DFT results

Crystal	Symmetry	Theory	Result
Hg3HfTe2F6	P-3m1	r2SCAN+rVV10	per-atom electron population of the occupied Te(5p) states 4.3; mean energy of the filled tellurium 5p states measured from the valence band edge -1.44 eV; per-atom electron population of the occupied F(2p) states 5.6; mean energy of the filled fluorine 2p states measured from the valence band edge -2.50 eV
La3CrAl3Ge2	P-62m, hexagonal	r²SCAN	per-atom electron population of the occupied La(5d) states 2.2; La 5d-band center vs. EF (occupied states) -2.31 eV; per-atom electron population of the occupied La(4f) states 0.2; La 4f-band center vs. EF (occupied states) -1.64 eV; per-atom electron population of the occupied Cr(3d) states 5.0; Cr 3d-band center vs. EF (occupied states) -2.11 eV
LaCoSi	P4/nmm, tetragonal	r2SCAN+rVV10	per-atom electron population of the occupied Si(3p) states 2.9; Si 3p-band center vs. EF (occupied states) -3.02 eV
Rb2PbSi3O9	P63/m, hexagonal	r²SCAN	per-atom electron population of the occupied Si(3p) states 0.9; mean energy of the filled silicon 3p states measured from the valence band edge -4.15 eV; per-atom electron population of the occupied O(2p) states 5.1; mean energy of the filled oxygen 2p states measured from the valence band edge -2.35 eV
C6H4Cl2	P21/c, monoclinic	r2SCAN+rVV10	per-atom electron population of the occupied C(2p) states 3.0; per-atom electron population of the occupied H(1s) states 0.7; mean energy of the filled hydrogen 1s states measured from the valence band edge -5.61 eV; per-atom electron population of the occupied Cl(3p) states 5.1; mean energy of the filled chlorine 3p states measured from the valence band edge -2.94 eV
AgCoTe2	R-3m	r2SCAN+rVV10	per-atom electron population of the occupied Ag(4d) states 9.8; Ag 4d-band center vs. EF (occupied states) -4.78 eV; per-atom electron population of the occupied Co(3d) states 7.9; Co 3d-band center vs. EF (occupied states) -2.13 eV; per-atom electron population of the occupied Te(5s) states 1.8; Te 5s-band center vs. EF (occupied states) -12.14 eV
Zr6MoIn5	P2/m, monoclinic	r²SCAN	per-atom electron population of the occupied In(5p) states 2.3; In 5p-band center vs. EF (occupied states) -2.55 eV
FeGeS	P21/c, monoclinic	r²SCAN	per-atom electron population of the occupied S(3p) states 4.3; mean energy of the filled sulfur 3p states measured from the valence band edge -4.67 eV
EuRuO4	Pbcn, orthorhombic	r²SCAN	per-atom electron population of the occupied Eu(5d) states 1.0; mean energy of the filled europium 5d states measured from the valence band edge -3.63 eV; per-atom electron population of the occupied Eu(4f) states 6.3; mean energy of the filled europium 4f states measured from the valence band edge -0.99 eV; per-atom electron population of the occupied Ru(4d) states 5.5; mean energy of the filled ruthenium 4d states measured from the valence band edge -4.30 eV
YCu2	Imma, orthorhombic	r²SCAN	per-atom electron population of the occupied Y(4d) states 2.3; Y 4d-band center vs. EF (occupied states) -2.35 eV; per-atom electron population of the occupied Cu(3d) states 9.7; Cu 3d-band center vs. EF (occupied states) -3.23 eV
V3AuN	Pm-3m, cubic	r²SCAN	per-atom electron population of the occupied V(3d) states 3.8; V 3d-band center vs. EF (occupied states) -2.17 eV; per-atom electron population of the occupied Au(5d) states 9.5; Au 5d-band center vs. EF (occupied states) -5.48 eV; per-atom electron population of the occupied N(2p) states 4.2; N 2p-band center vs. EF (occupied states) -6.00 eV
NiRh4Ir5	P4/mmm, tetragonal	r²SCAN	per-atom electron population of the occupied Ni(3d) states 8.7; Ni 3d-band center vs. EF (occupied states) -2.12 eV; per-atom electron population of the occupied Rh(4d) states 8.1; Rh 4d-band center vs. EF (occupied states) -3.43 eV; per-atom electron population of the occupied Ir(5d) states 7.8; Ir 5d-band center vs. EF (occupied states) -3.67 eV
C3H6N8O3	P21/c, monoclinic	r2SCAN+rVV10	per-atom electron population of the occupied C(2p) states 2.1; mean energy of the filled carbon 2p states measured from the valence band edge -5.76 eV; per-atom electron population of the occupied H(1s) states 0.4; mean energy of the filled hydrogen 1s states measured from the valence band edge -7.91 eV; per-atom electron population of the occupied O(2p) states 4.3; mean energy of the filled oxygen 2p states measured from the valence band edge -4.42 eV
Hf4AlP	I422, tetragonal	r²SCAN	per-atom electron population of the occupied Hf(5d) states 3.1; Hf 5d-band center vs. EF (occupied states) -1.71 eV; per-atom electron population of the occupied Al(3p) states 2.4; Al 3p-band center vs. EF (occupied states) -2.84 eV; per-atom electron population of the occupied P(3p) states 3.7; P 3p-band center vs. EF (occupied states) -4.42 eV
VCrIr2	P4/mmm, tetragonal	r²SCAN	per-atom electron population of the occupied V(3d) states 3.8; V 3d-band center vs. EF (occupied states) -2.43 eV; per-atom electron population of the occupied Cr(3d) states 5.0; Cr 3d-band center vs. EF (occupied states) -2.33 eV; per-atom electron population of the occupied Ir(5d) states 7.9; Ir 5d-band center vs. EF (occupied states) -3.58 eV
LaGaAl3	I4mm, tetragonal	r²SCAN	per-atom electron population of the occupied La(5d) states 2.2; La 5d-band center vs. EF (occupied states) -2.46 eV; per-atom electron population of the occupied La(4f) states 0.2; La 4f-band center vs. EF (occupied states) -1.35 eV; per-atom electron population of the occupied Ga(4s) states 1.0; Ga 4s-band center vs. EF (occupied states) -7.16 eV